DFT results

CaLaPb6 [Fm-3m]; rSCAN; average DOS within approximately ±0.4 eV of the Fermi level: 0.496 states/eV per atom
In2PbBr2I2 [C2/m], biaxially strained by +0.8% in the (100) plane; DFT (PBEsol) (remark: without LO-TO splitting); top zone-centre optical mode: 115 cm-1
cobalt digermanide [C2/m]; LAK; computed band gap E_g: 0.00 eV; vs observed: CoGe2 (phase not stated): band gap 0 eV (metallic, no gap)
ScAlN2 [P4/mmm], biaxially strained by +1.2% in the (001) plane; PET-MAD-S 1.6+D3(BJ) (machine-learned potential); volume per atom: 10.0 Å³/atom